{"compound": "F on O's site in amorphous Ga-Zn oxide (Ga:Zn = 5:1)", "system": "at an O site originally bonded to Ga at 1.79 Å, Ga at 1.88 Å, Ga at 1.91 Å", "method": "HSE06 (relaxed in HSE06)", "remark": "a learned potential made the glass; not checked against measurements; one site in one model; one of its charges may have a lower form; it settled at another place or with other bonds", "(+/-) thermodynamic transition level below the conduction band edge [eV]": 0.45}
{"compound": "F_O in amorphous In-Ga-Zn-O (In:Ga:Zn = 3:1:2)", "system": "at the oxygen site with four indium nearest neighbours at 2.08, 2.16, 2.20 and 2.28 Å prior to defect formation", "method": "HISS", "remark": "a learned potential made the glass; not checked against measurements; one site in one model; one of its charges may have a lower form", "(+/-) thermodynamic transition level below the conduction band edge [eV]": -0.45}
{"compound": "ζ-diniobium pentoxide", "system": "H substituting for O, Wyckoff position 8f, coordinated by 2 Nb at 1.94 Å on average", "method": "DD-RSH-CAM", "remark": "this method missed its lab check", "(+/0) thermodynamic transition level below the conduction band edge [eV]": 0.71}
{"compound": "amorphous indium gallium zinc oxide (In:Ga:Zn = 1:3:6 in atomic ratio) with interstitial oxygen", "system": "at the position where it settles into a peroxide moiety at charge 0, one O threefold coordinated by Zn at 1.92, 1.95 and 2.24 Å, the other twofold at 1.98 and 2.10 Å", "method": "HISS", "remark": "a learned potential made the glass; not checked against measurements, and a related check on crystals missed; a single hole may be bound too weakly; one site in one model; includes a lasting rearrangement of the glass", "(0/-) thermodynamic transition level below the conduction band edge [eV]": 1.80, "(0/-) thermodynamic transition level above the valence band edge [eV]": 1.97}
{"compound": "interstitial O in amorphous Ga-Zn oxide (Ga:Zn = 1:2)", "system": "at a site where it rests at charge 0 as a peroxide ion, with O bonded to Ga at 1.94 Å, Ga at 1.94 Å, and O bonded to Zn at 2.05 Å, Zn at 2.06 Å", "method": "r²SCAN", "remark": "a learned potential made the glass; not checked against measurements, and a related check on crystals missed; a single hole may be bound too weakly; one site in one model; the holes would rather be in the valence band", "(0/-) thermodynamic transition level below the conduction band edge [eV]": 1.61, "(0/-) thermodynamic transition level above the valence band edge [eV]": -0.03}
{"compound": "tetragonal lead(II) titanate", "space_group": "P4mm, #99", "system": "H interstitial", "method": "DD-RSH-CAM", "remark": "a lower state may be missing; this method missed its lab check", "(0/-) thermodynamic transition level below the conduction band edge [eV]": 0.21}
{"compound": "Cl on O's site in amorphous InGaZnO4 (cooled at 270 K/ps)", "system": "at an O site originally bonded to Ga at 1.84 Å, Zn at 2.05 Å, In at 2.14 Å, Zn at 2.18 Å", "method": "HISS", "remark": "a learned potential made the glass; not checked against measurements; one site in one model; one of its charges may have a lower form; includes a lasting rearrangement of the glass", "(+/-) thermodynamic transition level below the conduction band edge [eV]": -0.30}
{"compound": "interstitial H in amorphous In-Al-Zn oxide (In:Al:Zn = 3:1:2)", "system": "154-atom sample no. 3", "method": "r²SCAN", "remark": "a learned potential made the glass; not checked against measurements; the RPA puts such levels lower in energy", "(+1/-1) transition level below the conduction band minimum (most stable site for each charge state, hydride only for charge -1) [eV]": -1.10}
{"compound": "N on O's site in amorphous Ga-Zn oxide (Ga:Zn = 2:1)", "system": "mean over sites", "method": "HSE06", "remark": "a learned potential made the glass; not checked against measurements, and a related check on crystals missed; a single hole may be bound too weakly", "(+/0) thermodynamic transition level below the conduction band edge [eV]": 1.48, "(0/-) thermodynamic transition level below the conduction band edge [eV]": 1.39, "(+/0) thermodynamic transition level above the valence band edge [eV]": 1.60, "(0/-) thermodynamic transition level above the valence band edge [eV]": 1.69}
{"compound": "hydrogen interstitial defect in a-In-Si-O, In/Si = 14/1", "system": "site average", "method": "DD-PBE0", "remark": "a learned potential made the glass; not checked against measurements", "energy below the CB edge at which the +1 and -1 charge states have equal formation energies (only the hydride counted for -1) [eV]": -1.12}
{"compound": "WO3", "space_group": "P21/c", "system": "interstitial Zn", "method": "HSE06", "remark": "a lower state may be missing; a less sure level; the host's gap is unsure; this method missed its lab check", "(2+/+) thermodynamic transition level below the conduction band edge [eV]": 0.17}
{"compound": "hydrogen interstitial defect in a-Sn-Zn-O, Sn/Zn = 1/1", "system": "simulation cell of 155 atoms, sample ID 2", "method": "r²SCAN", "remark": "a learned potential made the glass; not checked against measurements; the RPA puts such levels lower in energy", "E_c − E(+1/-1), lowest-energy site for each charge state [eV]": -0.76}